Computed values

InBi in P4/mmm, at 2 gigapascals
functional: BLYP
remark: doubtful
mean Fermi speed: 8.447 10⁵ m/s